Computed values

## ordered GaP₀.₅As₀.₅ (P3m1, no. 156)
PBEsol results
harmonic mean of the directional hole effective masses: 0.162 m_0

## ordered Ga₀.₂₅Al₀.₇₅N (Cm, no. 8), +1% biaxial strain in the (001) plane, other dimensions held
r2SCAN results
harmonic mean of the directional hole effective masses: 0.709 m_0

## ordered WSe₀.₂₅S₁.₇₅ (Cm, no. 8)
GFN1-xTB (tight binding) results
harmonic mean of the directional hole effective masses: 0.675 m_0

## matlockite (ClFPb) (P4/nmm, no. 129), -3% biaxial strain in the (001) plane
PBE results
harmonic mean of the directional hole effective masses: 0.913 m_0
total energy per atom referenced to zero strain: 8.191 meV atom⁻¹
direction-averaged in-plane stress σ_ip (positive for tension): -2.039 GPa

## CdO₂Sn (P2₁/m, no. 11)
PBE+D3(BJ) results
harmonic mean of the directional hole effective masses: 0.909 m_0

## cubic perovskite calcium hafnate
PBE results
remark: doubtful
harmonic mean of the directional hole effective masses: 1.310 m_0

## ordered Sc₀.₅In₀.₅N (P4/mmm, no. 123), -1% uniaxial strain along [110]
LAK results
remark: doubtful
harmonic mean of the directional hole effective masses: 0.550 m_0

## AlTaO₄ (aluminum tantalate) (Pbcn, no. 60), +2% uniaxial strain along [010], other dimensions held
PBE results
harmonic mean of the directional hole effective masses: 1.472 m_0

## ordered Hf₀.₅Ti₀.₅SiO₄ (Pmmm, no. 47)
PBEsol results
harmonic mean of the directional hole effective masses: 1.992 m_0

## ordered Ge₀.₅Si₂.₅N₄ (I4̄, no. 82), +4.5% biaxial strain in the (100) plane, other dimensions held
r2SCAN results
remark: doubtful
harmonic mean of the directional hole effective masses: 1.430 m_0

## HPbOCl (Pnma), +2.25% shear strain between [001] and [010]
rev-vdW-DF2 results
harmonic mean of the directional hole effective masses: 1.556 m_0
total energy per atom referenced to zero strain: 0.160 meV atom⁻¹
τ_shear: 0.151 GPa

## AlLa₂LuO₆ (C2/m, no. 12), +1.6% uniaxial strain along [001], other dimensions held
PBE+D3 results
harmonic mean of the directional hole effective masses: 1.378 m_0
total energy per atom referenced to zero strain: 3.373 meV atom⁻¹
uniaxial stress (tension positive): 5.074 GPa

## ordered Mo₀.₅W₀.₅O₃ (Amm2, no. 38), -0.8% biaxial strain in the (001) plane
PBE results
remark: doubtful
harmonic mean of the directional hole effective masses: 1.617 m_0

## Zn2As2O7 (C2/m), +2% biaxial strain in the (010) plane, other dimensions held
r2SCAN results
harmonic mean of the directional hole effective masses: 1.574 m_0
total energy per atom referenced to zero strain: 7.784 meV atom⁻¹
direction-averaged in-plane stress σ_ip (positive for tension): 5.285 GPa

## GeOP₂Si (Cc, no. 9)
r2SCAN results
harmonic mean of the directional hole effective masses: 0.667 m_0

## BiNaSeTe (R3m, no. 160)
PBEsol results
remark: doubtful
harmonic mean of the directional hole effective masses: 0.704 m_0

## ordered Cd₀.₇₅Zn₀.₂₅Se (P3m1, no. 156), -2.25% biaxial strain in the (0001) plane
PBE results
harmonic mean of the directional hole effective masses: 0.211 m_0
total energy per atom referenced to zero strain: 7.200 meV atom⁻¹
direction-averaged in-plane stress σ_ip (positive for tension): -1.866 GPa

## SnS2 (Fd-3m)
PBE results
remark: doubtful
harmonic mean of the directional hole effective masses: 1.038 m_0

## ordered Ga₀.₂₅Al₀.₇₅P₀.₇₅As₀.₂₅ (R3m, no. 160), +3% uniaxial strain along [0001], other dimensions held
LDA results
harmonic mean of the directional hole effective masses: 0.280 m_0

## BaSrZr2O6 (P4/mmm)
LAK results
remark: doubtful
harmonic mean of the directional hole effective masses: 1.328 m_0

## ordered Mg₀.₅Cd₀.₅ZnSiO₄ (C2, no. 5), -1% biaxial strain in the (010) plane
PBEsol results
remark: doubtful
harmonic mean of the directional hole effective masses: 2.916 m_0

## ordered RbTa₀.₅Nb₀.₅O₃ (P4/mmm, no. 123)
PBE results
remark: doubtful
harmonic mean of the directional hole effective masses: 1.415 m_0

## GeSe (germanium selenide), two-dimensional crystal
LDA results
harmonic mean of the directional hole effective masses: 0.118 m_0

## ZB indium phosphide, +1% uniaxial strain along [111]
PBE+D3(BJ) results
harmonic mean of the directional hole effective masses: 0.106 m_0
total energy per atom referenced to zero strain: 0.832 meV atom⁻¹
uniaxial stress (tension positive): 1.034 GPa
lab value: unstrained InP (F-43m): hole mass 0.6 m_e (300 K)